1. Br2Mo (Cmce): RPBE//rev-vdW-DF2 (remark: not checked against measurements) formation energy per atom (from solid Mo and Br₂ gas) -0.67 eV atom⁻¹
2. As-doped 2H-MoSe2 (P63/mmc) with 1.56% of Se sites substituted (5.0×10²⁰ cm⁻³), bulk layered crystal, periodic array of neutral dopants, at the undoped r2SCAN+rVV10 lattice, no spin-orbit coupling: r²SCAN on r²SCAN+rVV10 geometries (remark: not checked against measurements) doping-induced valence band edge shift (aligned at the host cores) 0.057 eV, spectral weight PKm(k) of the valence band edge state 96 %, As share of the VB edge 2.1 %, CBM shift upon doping, with host-core alignment 0.020 eV, spectral weight retained by the conduction band edge 99 %, projection of the CBM state onto As 0.2 %
3. gas-phase dissociation BCl2(OSiMe3)⁺ → BCl(OSiMe3)⁺ + Cl: ωB97M-V//ωB97X-D3(BJ) (remark: not checked against measurements) 0 K dissociation energy 1.29 eV
4. bare W(110), Cl atom (bonded to 3 W of the surface; one of 2 alike) of reacted SiH2Cl2 (split into SiH2 (on W) and 2 × Cl (on W)), coverage 0.88 per nm²: r²SCAN+rVV10 (remark: other products may be lower) d_min(Cl_ads–W_surf) 2.48 Å, d_max(Cl–W) to the surface 2.59 Å, vertical position with respect to the top non-H surface atom prior to adsorption 1.9 Å
5. surface reaction CNH2_ads → NH2_ads + C_ads over Ni(111): RPBE//rev-vdW-DF2 transition-state energy relative to the adsorbed reactant 2.02 eV
6. parallel bilayer of MoSe2 on WSe2 midway between AbA BcB and AbA CaC stacking, sites lettered from the bottom, anions in capitals, strained to a common lattice: optB86b-vdW (remark: not checked against measurements) electrostatic potential offset between vacuum plateaus (top minus bottom) -35.1 mV
7. SiZr2 (I4/mcm), native Zr interstitial: RPBE + dilute-defect thermodynamics (remark: not checked against measurements) E_f,eff (low T, stoichiometric composition) 6.10 eV
8. low-density a-InGaZnO4 (ρ = 4.75 g/cm³), In atom (bonded to 4 O at 2.00 to 2.12 Å), defect-free, quenched sample 6: r²SCAN (remark: such values missed their lab check, which had only other elements; a learned potential made the glass) quadrupole coupling constant C_Q of ¹¹⁵In -250 MHz, electric-field-gradient (EFG) asymmetry η 0.78